We ran SOGGA on AgCd2Ga (space group R3m, #160) (cell parameters taken from AgZn2Ga) and found that its calculated band gap is 0.00 eV.
When Co3Al2Ge2 (space group Immm, #71) is calculated with CHGNet 0.3.0 (machine-learned potential) (remark: without LO-TO splitting), the top optical phonon is 279 cm⁻¹.
We ran DFT-PBEsol on BaAl2C2 (space group P-3m1, #164) and found that its elastic constant C33 is 258.4 GPa, its elastic constant C44 is 76.89 GPa, its Poisson's ratio (Hill average) is 0.201, its longitudinal speed of sound in a polycrystal is 6.845 km/s, its transverse speed of sound in a polycrystal is 4.187 km/s and its elastic Debye temperature is 557.4 K.
We ran MS-PBEl on MnPt8 (space group I4/mmm, #139) and found that its density of states within about 0.2 eV of the Fermi level is 1.067 states/eV per atom, its spin polarisation near the Fermi level is 20.16 % and its largest spin moment on one atom is 3.958 μB.
When Ti2MoAlN2 (space group Imm2, #44) is calculated with DFT-PBEsol, the elastic Debye temperature is 546.3 K.
When MoSnS3Se (space group C2/m, #12) is calculated with DFT-PBEsol, the volume is 22.3 Å³ per atom.
We ran MACE-MPA-0 (machine-learned potential) on AgCu2SbTe4 (space group I-42m) (-0.75% biaxial strain in the (110) plane) and found that its volume is 30.2 Å³ per atom.
We ran DFT (r2SCAN) on ScSb3S6 (space group R-3, #148) and found that its static permittivity is 29.6.
We ran DFT (r2SCAN) on AuGa2AlAs4 (space group I-42m, #121) and found that its density of states within about 0.2 eV of the Fermi level is 0.436 states/eV per atom.
When Zr2Pt2SnSi (space group R3m, #160) is calculated with DFT-PBEsol, the volume is 19.9 Å³ per atom.
When Ga5AlAs6 (space group C222, #21) is calculated with DFT-PBEsol, the lowest optical phonon at the zone centre (negative if imaginary) is 71.36 cm⁻¹.
We ran hybrid DFT (HSE06) on Ca2BiBr (space group R-3m, #166) ([0001] axis strained by +2%, remaining dimensions unchanged) and found that its mean distance to the nearest neighbour is 3.188 Å, its shortest distance from Bi to its first shell of neighbours is 3.127 Å and its longest distance from Bi to its first shell of neighbours is 3.127 Å.
When BaAg2Se2 (space group P-3m1, #164) (cell parameters taken from SrAg2Se2) is calculated with DFT (r2SCAN), the lowest optical phonon at the zone centre (negative if imaginary) is 47.12 cm⁻¹.
We ran rev-vdW-DF2 on Cd3Zn2Se3STe (space group Cm, #8) (uniaxial [010] strain of +2%) and found that its calculated band gap is 0.32 eV.
We ran DFT (r2SCAN) on RhCu (space group P4mm, #99) and found that its resistivity times mean free path, ρλ (along c) is 11.44 10⁻¹⁶ Ω m².
We ran hybrid DFT (HSE06) on HgZn7S6Te2 (space group P3m1, #156) ((0001) biaxial strain, ε = +2%) and found that its calculated band gap is 1.05 eV.
We ran HSE12 on ZrCu2Sn (space group Fm-3m, #225) and found that its lowest optical phonon at the zone centre (negative if imaginary) is 131.7 cm⁻¹.
When CaCl2-type germania (at 4.5 gigapascals) is calculated with DFT (LDA), the lowest optical phonon at the zone centre (negative if imaginary) is 134.7 cm⁻¹.
We ran PET-OMAD-S (machine-learned potential) on Sn2Si3C4Ge (space group R3m) (at 3 GPa) (remark: without LO-TO splitting) and found that its top optical phonon is 830 cm⁻¹.
When GaAlN2 (space group P4/mmm, #123) ((100) biaxial strain, ε = -1%) is calculated with HSE06+BSE, the refractive index at 589 nm with excitons is 2.503.
When Ca2MgS3 (space group P-3m1, #164) is calculated with DFT (r2SCAN) (remark: without LO-TO splitting), the top optical phonon is 348 cm⁻¹.
When Be2Sn2P3Sb (space group C2, #5) is calculated with optB88-vdW (remark: doubtful: it includes the strain energy of another functional's geometry), the energy of formation is -0.18 eV per atom.
We ran DFT (r2SCAN) on Mo4Rh (space group R-3m, #166) and found that its energy of formation is 0.10 eV per atom.
When PtAgCu (space group P3m1, #156) is calculated with DFT-PBEsol, the energy of formation is -0.04 eV per atom.
When Ca2HgO2Cl2 (space group C2/m, #12) is calculated with MACE-MPA-0+D3(BJ) (machine-learned potential), the volume is 20.7 Å³ per atom.
When Al2GaAs3 (space group R3, #146) is calculated with rev-vdW-DF2, the mean electron mass is 0.10 electron masses.
We ran DFT-PBEsol on Al2GaN3 (space group P-3m1, #164) (remark: doubtful) and found that its hole mass (harmonic mean over directions) is 1.399 m_e.
When In6GaAlAs8 (space group R3m, #160) is calculated with PET-OMAD-S (machine-learned potential), the bulk modulus is 55 GPa.
We ran DD-r2SCANH on Cu2Ga2SeTe3 (space group C2, #5) ((001) biaxial strain, ε = -2.4%) and found that its calculated band gap is 1.26 eV.
We ran DFT (r2SCAN) on RaS2 (space group C2/c) (remark: doubtful) and found that its mean electron mass is 0.51 electron masses.
When PdSbAs (space group Pmn21, #31) is calculated with HSE12, the calculated band gap is 0.00 eV.
We ran hybrid DFT (HSE06) on Zn2Al3GaO8 (space group R-3m, #166) and found that its calculated band gap is 5.54 eV.